r²SCAN run on chromium manganese boride (CrMnB8) (space group #18) finished: net spin moment = 0.00 Bohr magnetons per atom
r²SCAN run on manganese iron silicide (MnFeSi2) (space group #4), (10-1) face finished: E_surf = 1.93 J/m²
r²SCAN run on strontium ruthenium oxide (Sr4Ru3O12) (space group #148) finished: cell volume per atom = 12.5 A^3/atom
r2SCANh run on Ag15InAl16Te8S24 (space group P1) finished: enthalpy of formation = -0.78 eV atom⁻¹
HSE06 run on La2MgTe3Se (space group #62) finished: calculated bandgap = 2.57 eV
PBEsol run on lithium bismuth oxide (LiBi3O5) (space group #197) finished: enthalpy of formation = -1.30 eV atom⁻¹
r2SCAN+rVV10 run on BiCdO2Cl (space group #99) finished: bulk modulus = 61 GPa
r2SCAN+rVV10 run on SnTa2SeS4 (space group P21/c) finished: modulus of elasticity in shear = 24 GPa, E = 61 GPa
r²SCAN run on scandium tantalum nitride (ScTa3N6) (space group #12) finished: bulk modulus = 176 GPa
evGW0 from r2SCAN run on sodium indium sulfide (NaInS2) (space group #166) finished: evGW0 direct band gap = 3.69 eV
r²SCAN run on FeSi-type PtGa(201) surface finished: E_surf = 1.30 J/m²
HSE06 run on Ge2O3(TeO3) (space group P31m) finished: electron Fermi-surface complexity factor calculated with the HSE06 hybrid functional = 2.6, me* (HSE06, lightest direction) = 0.65 mₑ, HSE06 electron effective mass along the heaviest direction = 1.01 mₑ, HSE06 minimum direct CB1–CB2 splitting near the CBM = 0.48 eV, assured electron complexity factor (HSE06) = 1.1, assured DOS mass md* for electrons from HSE06 = 0.68 mₑ